Simulation summary

According to ωB97X-D3(BJ), an intermediate of the gas-phase ligand exchange Ir(Me-amd)(CO)2 + AlCl3 → IrCl(CO)2 + Al(Me-amd)Cl2 (singlet, with both the old and the new bonds; Me-amd: N,N'-dimethylacetamidinate) has an Ir–N separation for the bond that undergoes scission in the reaction of 2.08 Å, a Mayer bond order (MBO) of the Ir–N bond cleaved during the reaction of 0.49, an Al–Cl separation for the bond that undergoes scission in the reaction of 2.25 Å, a Mayer bond order (MBO) of the Al–Cl bond cleaved during the reaction of 0.78, a r(Ir–Cl) for the bond made in the reaction of 2.39 Å and a MBO(Ir–Cl) for the bond formed during the reaction of 0.44.

At the ωB97X-D3(BJ) level, gas-phase Ir(hfac)(CO)₂ + N₂H₄ ⟶ Ir(NH₂NH)(CO)₂ + Hhfac (Hhfac: hexafluoroacetylacetone (enol), hfac: hexafluoroacetylacetonate) shows a distance between the newly bonded Ir and N atoms in the first product of 2.03 Å, a first-product Mayer bond order for the newly created Ir–N bond of 1.27, a net atomic charge of Ir in the first product by Hirshfeld partitioning of 0.01 e, a length of the newly formed H–O bond in the second product of 0.99 Å and a Mayer bond order of the new H-O bond in the second product of 0.88.